Calculated properties

DFT-PBEsol predicts that TaTi3C2Ge2 [Pmm2] (under uniaxial strain of -1.6% in the [001] direction) (remark: doubtful: the average over energy may be far from the value at the Fermi level itself, and can even change the other way) has a density of states N(E) averaged over approximately EF ± 0.2 eV of 0.558 states/eV per atom.

DFT-HSE06 gives InYTe2 [Cccm] a density of states N(E) averaged over approximately EF ± 0.2 eV of 0.286 states/eV per atom.

DFT-HSE06 gives AgCu3Sn3 [I4mm] a density of states N(E) averaged over approximately EF ± 0.2 eV of 0.332 states/eV per atom.

PBEsol+SOC gives FeCoPd6 [P4/mmm] ((001) biaxial strain, ε = -2.25%) a density of states N(E) averaged over approximately EF ± 0.2 eV of 1.272 states/eV per atom, a maximum local spin moment of 3.175 Bohr magnetons and a maximum absolute m_orb over all atomic sites of 0.142 Bohr magnetons.

r2SCAN+rVV10 gives Zr2AlB [R-3m] a density of states N(E) averaged over approximately EF ± 0.2 eV of 0.538 states/eV per atom and a Fermi-surface average of vF of 4.149 10⁵ m/s.

DFT-r2SCAN predicts that TiWRu2Si4 [P2/m] (constrained to the TiWNi2Si4 lattice) has a density of states N(E) averaged over approximately EF ± 0.2 eV of 0.591 states/eV per atom.

WC predicts that CaLa2Zn6 [P6/mmm] (under uniaxial strain of +1.5% in the [0001] direction) has a density of states N(E) averaged over approximately EF ± 0.2 eV of 0.880 states/eV per atom.

DFT-PBEsol gives SrAg2Pb2 [P4/nmm] (constrained to the SrAg2Sn2 lattice) (remark: doubtful) a density of states N(E) averaged over approximately EF ± 0.2 eV of 0.479 states/eV per atom.

DFT-r2SCAN predicts that Mg2Zr2Mn [I4/mmm] (-2% uniaxial strain along [110]) has a density of states N(E) averaged over approximately EF ± 0.2 eV of 0.674 states/eV per atom.

BLYP predicts that Ta7In [Cmmm] has a density of states N(E) averaged over approximately EF ± 0.2 eV of 0.795 states/eV per atom.

DFT (LDA) gives CrPt6Pb [P4/mmm] a density of states N(E) averaged over approximately EF ± 0.2 eV of 1.112 states/eV per atom, a spin polarization near EF of 57.74 %, a maximum local spin moment of 2.421 Bohr magnetons, a MCA energy (positive for easy-axis anisotropy) of 0.387 meV/atom, a volumetric magnetocrystalline anisotropy Kmc (positive for easy axis, negative for easy plane) of 3.965 MJ/m³ and an orbital contribution to the magnetic moment of the most magnetic element of 0.221 Bohr magnetons.

rVV10 predicts that Pu2Ir [P-62m] has a density of states N(E) averaged over approximately EF ± 0.2 eV of 3.448 states/eV per atom, a spin polarization near EF of 84.54 % and a maximum local spin moment of 5.092 Bohr magnetons.

DFT (LDA) predicts that Pt3Ag5 [R-3m] (remark: doubtful) has a density of states N(E) averaged over approximately EF ± 0.2 eV of 0.372 states/eV per atom.

SCAN+rVV10 gives corundum-type V2O3 [R-3c] (at 6 GPa) a density of states N(E) averaged over approximately EF ± 0.2 eV of 0.465 states/eV per atom, a spin polarization near EF of 100 % and a maximum local spin moment of 1.883 Bohr magnetons. In experiments on V2O3 (R-3c) at ambient pressure, the ordered moment is 1.2 μB (for V).

DFT-HSE06 predicts that NbZn2Al [P4/mmm] has a density of states N(E) averaged over approximately EF ± 0.2 eV of 0.162 states/eV per atom and a Fermi-surface average of vF of 9.589 10⁵ m/s.

PBEsol+SOC predicts that Ti2Ni7 [C2/m] has a density of states N(E) averaged over approximately EF ± 0.2 eV of 0.978 states/eV per atom.

mTASK predicts that PdAlF6 [C2/m] (on the lattice of PdInF6) (remark: doubtful: the average over energy may be far from the value at the Fermi level itself, and can even change the other way) has a density of states N(E) averaged over approximately EF ± 0.2 eV of 0.680 states/eV per atom.

DFT-PBEsol predicts that CdGeS2 [P4/mmm] has a density of states N(E) averaged over approximately EF ± 0.2 eV of 0.090 states/eV per atom, a Voigt–Reuss–Hill shear modulus of 40.69 GPa, a Young's modulus (Voigt–Reuss–Hill average) of 104.1 GPa, an elastic stiffness c11 of 132.2 GPa, an elastic stiffness c12 of 70.95 GPa and an elastic stiffness c13 of 34.03 GPa.

DFT-HSE06 gives Y3Ru2In [P4/mmm] (under uniaxial strain of -1% in the [100] direction) a density of states N(E) averaged over approximately EF ± 0.2 eV of 0.421 states/eV per atom, an E_strain of 1.119 meV/atom and a longitudinal stress in uniaxial tension (+) or compression (−) of -1.429 GPa.

DFT-PBEsol predicts that V3Re2Al [P4/mmm] has a density of states N(E) averaged over approximately EF ± 0.2 eV of 0.905 states/eV per atom, a spin polarization near EF of 20.84 %, a Voigt–Reuss–Hill shear modulus of 113.0 GPa, a Young's modulus (Voigt–Reuss–Hill average) of 290.9 GPa, an elastic stiffness c11 of 405.0 GPa and an elastic stiffness c12 of 149.6 GPa.

DFT-PBEsol gives Sc2SbSe [R-3m] ((11-20) biaxial strain, ε = -1.2%) a density of states N(E) averaged over approximately EF ± 0.2 eV of 0.475 states/eV per atom, a Fermi-surface average of vF of 4.916 10⁵ m/s, an E_strain of 3.079 meV/atom and an average in-plane stress (tensile positive) of -1.906 GPa.

LDA (VWN) predicts that Hf2TiWC4 [C2/m] has a density of states N(E) averaged over approximately EF ± 0.2 eV of 0.313 states/eV per atom.

DFT-HSE06 gives Co2AlSn2 [P-3m1] a density of states N(E) averaged over approximately EF ± 0.2 eV of 0.240 states/eV per atom, a Voigt–Reuss–Hill shear modulus of 72.74 GPa, a Young's modulus (Voigt–Reuss–Hill average) of 187.4 GPa, an elastic stiffness c11 of 230.6 GPa, an elastic stiffness c12 of 100.3 GPa and an elastic stiffness c13 of 101.5 GPa.

r2SCAN+SOC predicts that Hf4Ru5Ga [P4/mmm] has a density of states N(E) averaged over approximately EF ± 0.2 eV of 0.194 states/eV per atom.